Simulation summary

trigonal Sn2GeO6 (P321, no. 150) | the RPA on the rivals' mixture (on r2SCAN's orbitals) | RPA energy with respect to decomposition products 7 meV per atom